{"formula": "Sn4TiO10", "sg": "P-1, No. 2", "case": "gap: own, wavelength: 633, pitch: 285, height: 316", "xc": "r2SCAN, with independent particles", "index of refraction of the film at 633 nm": 2.21, "k_film(633 nm)": 0.00}
{"formula": "rutile titanium dioxide", "sg": "P4_2/mnm, No. 136", "case": "gap: own, wavelength: 633, pitch: 285, height: 316", "xc": "r2SCAN, with independent particles", "index of refraction of the film at 633 nm": 2.87, "k_film(633 nm)": 0.00}